Calculated properties

compound & symmetry & case & method & remark & result \\
\hline
Ca2Zn2In & P4/mbm & neutral O interstitial, 30-atom cell & DFT (r2SCAN) & - & DOS within ~0.4 eV of E$_{F}$ 0.496 states/eV per atom \\
Ti$_{3}$Pd$_{5}$ & P4/mmm, no. 123 & substitutional lead on the titanium site (next to 10 Pd and 4 Ti), substitution level 1/12 & BEEF-vdW & - & DOS within ~0.4 eV of E$_{F}$ 0.854 states/eV per atom \\
La$_{2}$Pd$_{3}$InSi$_{4}$ & P$\bar{4}$m2, no. 115 & - & hybrid DFT (HSE06) & - & DOS within ~0.4 eV of E$_{F}$ 0.281 states/eV per atom \\
HfTi2Ge2 & P4/mbm & - & optB88-vdW & - & DOS within ~0.4 eV of E$_{F}$ 0.761 states/eV per atom \\
D019 MoCo$_{3}$ & - & substitutional niobium on the molybdenum site, substitution level 1/6 & DFT (PBEsol) & - & DOS within ~0.4 eV of E$_{F}$ 0.902 states/eV per atom; spin polarization near E$_{F}$ -2.35 %; total spin moment per cell 4.196 μ_B; largest local magnetic moment (spin contribution) 0.314 μ_B \\
HfGe$_{2}$ & P3$_{2}$12, no. 153 & substitutional zirconium on the hafnium site, substitution level 1/9 & DFT (PBEsol) & - & DOS within ~0.4 eV of E$_{F}$ 0.369 states/eV per atom \\
UFe2CSi & Cmcm & - & PBEsol+SOC & doubtful & DOS within ~0.4 eV of E$_{F}$ 1.342 states/eV per atom; largest local magnetic moment (spin contribution) 0.130 μ_B; maximum on-site orbital magnetic moment (absolute value) 0.096 μ_B \\
Sc5Pt4Zn & P4/mmm & Au substituting for Pt (next to 5 Pt, 8 Sc and 1 Zn), 1 in 16 & AM05 & - & DOS within ~0.4 eV of E$_{F}$ 0.669 states/eV per atom \\